ordered CuIn0.5Ga0.5S2 (I-4) was studied in r²SCAN, where its in-plane electron effective mass m*_ab equals 0.15 m0 and its c-axis electron effective mass equals 0.16 m0.

Within r2SCAN+rVV10, (H3O)2MgZr2(SO4)6·2H2O (P1) is found to have an a-axis electron effective mass of 21 m0.